Simulation summary

## SnTa3(PO4)6 [R3]
r2SCAN shifted to the HSE06 gap results
refractive index at long wavelengths: 2.13
electronic permittivity: 4.56
refractive index at 589 nm: 1.57
birefringence at long wavelengths: 0.311
birefringence at 589 nm: 0.251
onset of direct absorption at 1 per μm: 0.87 eV

## triclinic C13H11BrN2O [P-1, #2]
r2SCAN+rVV10 shifted to the HSE06 gap results
refractive index at long wavelengths: 1.85
electronic permittivity: 3.42
refractive index at 589 nm: 1.92
birefringence at long wavelengths: 0.383
birefringence at 589 nm: 0.438
Abbe number: 16

## monoclinic SnGe2Se3 [P21/m, #11]
r2SCAN+rVV10 shifted to the HSE06 gap results
refractive index at long wavelengths: 4.01
electronic permittivity: 16.1
refractive index at 589 nm: 4.16
birefringence at long wavelengths: 0.965
birefringence at 589 nm: 1.067
onset of direct absorption at 1 per μm: 0.57 eV

## tetragonal PbCsI2F [P4/mmm, #123]
r2SCAN shifted to the HSE06 gap with spin–orbit coupling results
refractive index at long wavelengths: 2.26
electronic permittivity: 5.11
refractive index at 589 nm: 2.54
birefringence at long wavelengths: 0.593
birefringence at 589 nm: 0.903
onset of direct absorption at 1 per μm: 1.23 eV

## trigonal Dy2CBrCl [P3m1, #156]
r2SCAN+rVV10 shifted to the HSE06 gap results
refractive index at long wavelengths: 2.62
electronic permittivity: 6.88
refractive index at 589 nm: 2.42
birefringence at long wavelengths: 0.362
birefringence at 589 nm: 0.178
onset of direct absorption at 1 per μm: 1.55 eV

## monoclinic Ga2Cd3Te6 [C2, #5]
r2SCAN+rVV10 shifted to the HSE06 gap results
refractive index at long wavelengths: 2.85
electronic permittivity: 8.11
refractive index at 589 nm: 3.28
birefringence at long wavelengths: 0.052
birefringence at 589 nm: 0.050
onset of direct absorption at 1 per μm: 1.62 eV

## tetragonal HgLiPS4 [I-4, #82]
r2SCAN shifted to the HSE06 gap results
refractive index at long wavelengths: 2.25
electronic permittivity: 5.05
refractive index at 589 nm: 2.36
birefringence at long wavelengths: 0.058
birefringence at 589 nm: 0.047
Abbe number: 14

## pyrite-type zinc difluoride
r2SCAN shifted to the HSE06 gap results
refractive index at long wavelengths: 1.55
electronic permittivity: 2.40
refractive index at 589 nm: 1.56
Abbe number: 84
onset of direct absorption at 1 per μm: 7.07 eV
calculated onset above band gap: 0.99 eV
expt.: ZnF2 (rutile, P42/mnm): refractive index = 1.497 (single crystal)

## tetragonal AcLaO2Te [I4mm, #107]
r2SCAN shifted to the HSE06 gap results
refractive index at long wavelengths: 2.41
electronic permittivity: 5.80
refractive index at 589 nm: 2.56
birefringence at long wavelengths: 0.122
birefringence at 589 nm: 0.183
Abbe number: 11

## monoclinic (NH4)2CuF4·2H2O [C2/c, #15]
r2SCAN+rVV10 shifted to the HSE06 gap results
refractive index at long wavelengths: 1.44
electronic permittivity: 2.06
refractive index at 589 nm: 1.44
birefringence at long wavelengths: 0.038
birefringence at 589 nm: 0.040
Abbe number: 90

## NpCl3 [Cmcm]
r2SCAN+rVV10 shifted to the HSE06 gap results
refractive index at long wavelengths: 1.96
electronic permittivity: 3.84
refractive index at 589 nm: 2.00
birefringence at long wavelengths: 0.118
birefringence at 589 nm: 0.135
Abbe number: 29

## tetragonal Cs10O3Br4 [I4/mmm, #139]
r2SCAN+rVV10 shifted to the HSE06 gap results
refractive index at long wavelengths: 1.71
electronic permittivity: 2.93
refractive index at 589 nm: 1.75
birefringence at long wavelengths: 0.029
birefringence at 589 nm: 0.051
onset of direct absorption at 1 per μm: 3.25 eV

## LaMg2TaN4 [Pmn21]
r2SCAN shifted to the HSE06 gap results
refractive index at long wavelengths: 2.31
electronic permittivity: 5.33
refractive index at 589 nm: 2.40
birefringence at long wavelengths: 0.073
birefringence at 589 nm: 0.082
Abbe number: 21

## triclinic FeLi2Cs2O4 [P-1, #2]
r2SCAN+U shifted to the HSE06 gap results
refractive index at long wavelengths: 1.88
electronic permittivity: 3.54
refractive index at 589 nm: 1.99
birefringence at long wavelengths: 0.154
birefringence at 589 nm: 0.221
onset of direct absorption at 1 per μm: 2.54 eV

## CoCr(BO3)2 [R-3]
r2SCAN+U shifted to the HSE06 gap results
refractive index at long wavelengths: 2.10
electronic permittivity: 4.40
refractive index at 589 nm: 2.16
birefringence at long wavelengths: 0.095
birefringence at 589 nm: 0.102
Abbe number: 22

## monoclinic Sn2Cs4Te7 [C2/c, #15]
r2SCAN+rVV10 shifted to the HSE06 gap results
refractive index at long wavelengths: 2.43
electronic permittivity: 5.90
refractive index at 589 nm: 3.06
birefringence at long wavelengths: 0.278
birefringence at 589 nm: 0.524
onset of direct absorption at 1 per μm: 1.97 eV

## tetragonal Zn2GdCeAs2O2 [P4mm, #99]
r2SCAN shifted to the HSE06 gap results
refractive index at long wavelengths: 2.85
electronic permittivity: 8.12
refractive index at 589 nm: 3.14
birefringence at long wavelengths: 0.152
birefringence at 589 nm: 0.074
onset of direct absorption at 1 per μm: 1.52 eV

## K2TlRhCl8 [P2/m]
r2SCAN+rVV10 shifted to the HSE06 gap results
refractive index at long wavelengths: 1.93
electronic permittivity: 3.71
refractive index at 589 nm: 2.04
birefringence at long wavelengths: 0.184
birefringence at 589 nm: 0.263
onset of direct absorption at 1 per μm: 2.55 eV

## monoclinic PuCe2Rb3S6 [C2/m, #12]
r2SCAN+rVV10 shifted to the HSE06 gap results
refractive index at long wavelengths: 2.02
electronic permittivity: 4.06
refractive index at 589 nm: 2.08
birefringence at long wavelengths: 0.130
birefringence at 589 nm: 0.162
Abbe number: 18

## trigonal SnInKCl6 [P312, #149]
r2SCAN+rVV10 shifted to the HSE06 gap results
refractive index at long wavelengths: 1.81
electronic permittivity: 3.29
refractive index at 589 nm: 1.86
birefringence at long wavelengths: 0.048
birefringence at 589 nm: 0.052
Abbe number: 23

## monoclinic Pb2VO9P2 [P21/c, #14]
r2SCAN+U shifted to the HSE06 gap results
refractive index at long wavelengths: 1.88
electronic permittivity: 3.54
refractive index at 589 nm: 1.91
birefringence at long wavelengths: 0.109
birefringence at 589 nm: 0.117
Abbe number: 39

## monoclinic MnCoKCl5 [C2/c, #15]
r2SCAN+U+rVV10 shifted to the HSE06 gap results
refractive index at long wavelengths: 1.72
electronic permittivity: 2.96
refractive index at 589 nm: 1.75
birefringence at long wavelengths: 0.028
birefringence at 589 nm: 0.031
Abbe number: 36

## monoclinic BaSb2O4 [C2/m, #12]
r2SCAN+rVV10 shifted to the HSE06 gap results
refractive index at long wavelengths: 1.95
electronic permittivity: 3.79
refractive index at 589 nm: 2.01
birefringence at long wavelengths: 0.097
birefringence at 589 nm: 0.113
Abbe number: 22

## monoclinic lithium tartrate [Cc, #9]
r2SCAN+rVV10 shifted to the HSE06 gap results
refractive index at long wavelengths: 1.58
electronic permittivity: 2.50
refractive index at 589 nm: 1.60
birefringence at long wavelengths: 0.118
birefringence at 589 nm: 0.123
Abbe number: 61

## rhombohedral RhLaBa3O6 [R-3c, #167]
r2SCAN shifted to the HSE06 gap results
refractive index at long wavelengths: 2.11
electronic permittivity: 4.46
refractive index at 589 nm: 2.17
birefringence at long wavelengths: 0.087
birefringence at 589 nm: 0.097
Abbe number: 25

## laurionite-type lead hydroxide bromide
r2SCAN shifted to the HSE06 gap results
refractive index at long wavelengths: 2.14
electronic permittivity: 4.60
refractive index at 589 nm: 2.23
birefringence at long wavelengths: 0.070
birefringence at 589 nm: 0.087
Abbe number: 18

## monoclinic Hf3In2Cu2Se8 [C2/m, #12]
r2SCAN shifted to the HSE06 gap results
refractive index at long wavelengths: 3.18
electronic permittivity: 10.1
refractive index at 589 nm: 3.67
birefringence at long wavelengths: 0.216
birefringence at 589 nm: 0.485
onset of direct absorption at 1 per μm: 1.43 eV

## hexagonal Cr3NaSe3 [P63/m, #176]
r2SCAN shifted to the HSE06 gap results
refractive index at long wavelengths: 2.92
electronic permittivity: 8.55
refractive index at 589 nm: 2.81
birefringence at long wavelengths: 0.429
birefringence at 589 nm: 0.447
onset of direct absorption at 1 per μm: 1.55 eV

## monoclinic C16H30N2O4 [C2, #5]
r2SCAN+rVV10 shifted to the HSE06 gap results
refractive index at long wavelengths: 1.57
electronic permittivity: 2.45
refractive index at 589 nm: 1.58
birefringence at long wavelengths: 0.062
birefringence at 589 nm: 0.066
Abbe number: 65

## monoclinic HgK2Se2 [C2/m, #12]
r2SCAN+rVV10 shifted to the HSE06 gap results
refractive index at long wavelengths: 2.00
electronic permittivity: 4.00
refractive index at 589 nm: 2.11
birefringence at long wavelengths: 0.556
birefringence at 589 nm: 0.667
onset of direct absorption at 1 per μm: 3.19 eV

## rhombohedral NpYb6O12 [R-3, #148]
r2SCAN shifted to the HSE06 gap results
refractive index at long wavelengths: 2.02
electronic permittivity: 4.08
refractive index at 589 nm: 2.07
birefringence at long wavelengths: 0.050
birefringence at 589 nm: 0.052
Abbe number: 27

## cubic Mg4B6O12S [I-43m, #217]
r2SCAN shifted to the HSE06 gap results
refractive index at long wavelengths: 1.67
electronic permittivity: 2.80
refractive index at 589 nm: 1.69
Abbe number: 68
onset of direct absorption at 1 per μm: 7.31 eV
calculated onset above band gap: 0.02 eV